Computed values

WSSe (space group R3m, No. 160), isolated sheet, 3 ML
functional: LDA
remark: doubtful
ionization potential (IP): 4.09 eV

frankdicksonite (BaF₂), (111) surface, slab thickness = 14.4 Å
functional: PBEsol
ionization potential (IP): 7.27 eV